{"compound": "hexagonal LaNi2Ir3 (20-21)", "space_group": "P6/mmm, #191", "system": "spin-unpolarized", "method": "DFT (PBEsol)", "γ_surf [J m-2]": 2.28}
{"compound": "tetragonal VSi4C5 (132)", "space_group": "I-4, #82", "method": "DFT (r2SCAN)", "remark": "may be polar", "γ_surf [J m-2]": 2.56}
{"compound": "cubic Na2Sr2(O2)3 (100)", "space_group": "I213, #199", "method": "DFT (r2SCAN)", "remark": "perhaps lowered by a distortion", "γ_surf [J m-2]": 0.67}
{"compound": "triclinic Bi12RhTa2ReO28 (100)", "space_group": "P1, #1", "method": "DFT (r2SCAN)", "remark": "perhaps lowered by a distortion", "γ_surf [J m-2]": 0.74}